DFT results

Within LAK on r2SCAN geometries, an O atom (bonded to 1 In, 1 Ga and 1 Zn at 1.80 to 2.13 Å) in amorphous InGaZnO4 (defect-free, quenched sample 7) (remark: such values missed their lab check; a learned potential made the glass) is found to have a C_Q(¹⁷O) of 3.91 MHz.
An O atom (bonded to 2 In and 2 Ga; 3.09 Å from the defect) at an O vacancy (charge 0; the missing O was bonded to 3 In and 1 Zn; nearest metals In at 1.8 Å, In at 2.0 Å, Zn at 2.1 Å, In at 2.6 Å and Ga at 3.3 Å) in amorphous In-Ga-Zn-O (In:Ga:Zn = 2:1:1) was studied in r²SCAN (remark: such values missed their lab check; a learned potential made the glass), where its C_Q(¹⁷O) equals -3.20 MHz and its asymmetry ηQ of the quadrupole coupling tensor equals 0.29.